DFT results

With DFT-r2SCAN, we obtain for Ti2Nb2VB6 (Cmmm) an average Bader volume of Ti of 9.1 Å3, an average Bader volume of Nb of 13.6 Å3, an average Bader volume of V of 8.7 Å3 and an average Bader volume of B of 9.5 Å3.